First-principles data

RPBE//r2SCAN+rVV10 gives the reaction SiH3(NiPr2) → SiH2(NiPr2)* + H* (SiH3(NiPr2) = (diisopropylamino)silane) on clean Cu(111) (0.88 nm² supercell) (remark: not checked against measurements) a reaction energy (from the separated reactants to the adsorbed products, with the surface annealed) of 0.14 eV.

optB88-vdW//rev-vdW-DF2 predicts that Cl* + NH3* → HCl* + NH2* on Si-terminated tetragonal MoSi2(112) (remark: not checked against measurements) has a reaction energy (each species adsorbed separately) of 1.12 eV.

r2SCAN+rVV10 predicts that the reaction MoOCl4 → MoOCl3* + Cl* at a full inhibitor layer of aniline (bound by aniline → C6H6N* + ½ H2; 4.5 per nm²) on clean (100) surface of TiN (1.78 nm² supercell) (remark: not checked against measurements; other bonds change too) has a reaction energy (from the separated reactants to the adsorbed products) of -1.11 eV.

r2SCAN+rVV10 gives the etch step (*Si)2(*SiF)SiF + HF(g) → (*Si)(*SiF)SiF2 + *SiH (HF breaking the Si-Si back bond; doped with As; As in place of a subsurface Si, two bonds from the site) on Si(100)-(2×1), with one F on each dimer atom (1.18 nm² cell) (remark: not checked against measurements; a state is metallic, and so sensitive to the k-mesh; for very heavy doping, and the dopant's effect is uncertain by about 0.1 eV) a reaction energy (from the separated reactants to the product) of -0.77 eV.

rev-vdW-DF2 gives the reaction Ni(Cp)* → Ni(cyclo[CCHCHCHCH])* + H* on Ni(111) (remark: this method puts whole depositions too far uphill) a reaction energy (each species adsorbed separately) of 0.02 eV.

rev-vdW-DF2//r2SCAN+rVV10 gives the reaction Mo(CO)6 → Mo(CO)5* + CO* at a full inhibitor layer of iodoethane (bound by EtI → C2H4* + I* + ½ H2; 2.7 per nm²) on clean W(110) (1.48 nm² supercell) (remark: not checked against measurements; the inhibitors move aside, over an unknown barrier) a reaction energy (from the separated reactants to the adsorbed products) of -0.95 eV.

r2SCAN+rVV10//rev-vdW-DF2 predicts that the reaction Ru(acac)2(CO)2* + H* → Ru(acac)(CO)2* + Hacac* on Ru(0001) (Hacac: acetylacetone (enol), acac: acetylacetonate) (remark: this method puts whole depositions too far uphill) has a reaction energy (each species adsorbed separately) of -1.00 eV.

r2SCAN+rVV10 predicts that the reaction [C7H17NO2Si]H* + Ru(EtCp)2 → [C7H17NO2Si]Ru(EtCp)* + EtCpH (Ru(EtCp)2 = bis(ethylcyclopentadienyl)ruthenium) at a full inhibitor layer of (3-aminopropyl)triethoxysilane (bound by APTES + H* → SiC7H18NO2* + C2H6O; 1.4 per nm²) on a-SiO2 (4.1 OH/nm²) (1.45 nm² supercell) (remark: not checked against measurements; one patch of a glass that a learned potential made; the slab has a lower form) has a reaction energy (from the separated reactants to the adsorbed products) of 1.39 eV.

r2SCAN+rVV10//rev-vdW-DF2 gives the reaction star-C4* → CCC* + C* on Ru/Si-terminated CsCl-type RuSi(110) (star-C4: three bare carbon atoms around a fourth) (remark: not checked against measurements) a reaction energy (each species adsorbed separately) of -0.39 eV.

HSE06-D3(BJ)//r2SCAN+rVV10 predicts that the reaction C2H5* → H* + C2H4(g) (β-hydride elimination; the group's β H atom goes to a surface Ge atom that is two bonds from its site) at the two atoms of one dimer (Ge-C2H5 and Ge-H) on Ge(001)-(2×1), bare except at the reaction site (2.56 nm² surface cell) (remark: not checked against measurements) has a reaction energy (to the separated products) of 2.10 eV, a reaction energy (to the adsorbed products, before desorption) of 1.41 eV and a desorption energy of the gaseous product of 0.69 eV.

rev-vdW-DF2 gives the reaction SiClN(C(CH3)(NCH3))(CH3)* → SiN(C(CH3)(NCH3))(CH3)* + Cl* on Si-terminated IrSi(011) (axes b < a < c) (remark: not checked against measurements) a reaction energy (each species adsorbed separately) of -0.02 eV.

rev-vdW-DF2 gives dissociation of adsorbed SiClF3 into SiClF2* and F* on Si-terminated Mo3Si(110) (remark: not checked against measurements) a reaction energy (each species adsorbed separately) of -0.75 eV.

r2SCAN+rVV10 predicts that the reaction O-[C3H9Si]* + Hf(NMe2)4 → O-Hf(NMe2)3* + [C3H9Si]NMe2 (Hf(NMe2)4 = tetrakis(dimethylamido)hafnium) at a full inhibitor layer of (dimethylamino)trimethylsilane (bound by SiMe3(NMe2) + H* → SiC3H9* + C2H7N; 2.7 per nm²) on a-Al2O3 (7.2 OH/nm²) (1.11 nm² supercell) (remark: not checked against measurements; one patch of a glass that a learned potential made; the slab has a lower form) has a reaction energy (from the separated reactants to the adsorbed products) of 0.06 eV and a reaction energy (from the separated reactants to the separated products) of -0.21 eV.

RPBE//rev-vdW-DF2 gives the surface reaction CH(a) → C(a) + H(a) on the Mo(321) facet (remark: not checked against measurements) a reaction energy (each species adsorbed separately) of -0.20 eV.

rev-vdW-DF2//r2SCAN+rVV10 gives the etch step *La + *OH + HBr(g) → *La-Br + H2O(g) (HBr turning OH into H2O) on hydroxylated hexagonal La2O3(0001), with 10.0 OH per nm² (1.20 nm² surface cell) (remark: not checked against measurements; the surface has many forms, and lower ones may exist; the surface is metastable, as it has a lower form) a reaction energy (from the separated reactants to the separated products) of -1.18 eV, a reaction energy (from the separated reactants to the separated products, at the best site found) of -1.34 eV and a reaction energy (from the separated reactants to the adsorbed products, before desorption) of -1.49 eV.

RPBE//rev-vdW-DF2 predicts that the splitting of SiICH2CHCH2* into CH2CHCH2* and SiI* on the NiSi2(111) surface with silicon as the outermost layer (remark: not checked against measurements) has a reaction energy (each species adsorbed separately) of 0.30 eV.

HSE06-D3(BJ)//r2SCAN+rVV10 predicts that the reaction H* + H* → H2(g) (recombinative desorption) at two neighbouring top atoms (B-H and Ga-H) on GaN(0001) with adsorbed H (θ(H) = 3/4, in-plane cell area 1.05 nm²) (remark: not checked against measurements) has a reaction energy (to the separated products) of 1.91 eV, a reaction energy (to the adsorbed products, before desorption) of 1.77 eV and a desorption energy of the gaseous product of 0.14 eV.

optB88-vdW//rev-vdW-DF2 gives CH2CH* → CH2C* + H* on the Sc/Si-terminated ScSi(010) surface (lattice constants c < a < b) (remark: not checked against measurements) a reaction energy (each species adsorbed separately) of 0.12 eV.

rev-vdW-DF2 predicts that dissociation of adsorbed CH2CH into C2H2* and H* on Al-terminated Al3Ta(110) (remark: not checked against measurements) has a reaction energy (each species adsorbed separately) of 0.57 eV.

rev-vdW-DF2 predicts that the reaction Al(hfac)I* → Al(hfac)* + I* on Al-terminated θ-CuAl2(001) (hfac: hexafluoroacetylacetonate) (remark: this method puts whole depositions too far uphill) has a reaction energy (each species adsorbed separately) of 0.62 eV.

PBE0-D3(BJ) on r2SCAN+rVV10 geometries predicts that the reaction P-O + H2 → P-H + H-O of one molecule with one P-O bond in BPSG oxide with atomic ratios B/Si = 3/14 and P/Si = 2/14 (simulation cell Si28B6P4O75) (site-averaged over 3 representative bonds) (remark: the same calculation in r2SCAN+rVV10 missed its lab check on reaction energies; the glass is a bond-switching model) has a reaction energy (from the free gas and the empty glass, negative if favourable) of 0.34 eV.

RPBE//r2SCAN+rVV10 predicts that the reaction Be (adatom) + Ga (top layer) → Be (top layer) + Ga (adatom) (an adatom's exchange into the top layer) on clean (10-10)-oriented GaN surface (1.32 nm² surface cell) (remark: not checked against measurements) has a reaction energy of -2.25 eV.

RPBE//rev-vdW-DF2 predicts that the reaction Hacac* → acac* + H* on Al/Rh-terminated RhAl(110) (Hacac: acetylacetone (enol), acac: acetylacetonate) (remark: not checked against measurements) has a reaction energy (each species adsorbed separately) of -0.61 eV.

r2SCAN+rVV10//rev-vdW-DF2 gives NiI* -> Ni* + I* on NiAl(110) terminated by both Al and Ni (remark: this method puts whole depositions too far uphill) a reaction energy (each species adsorbed separately) of 0.16 eV.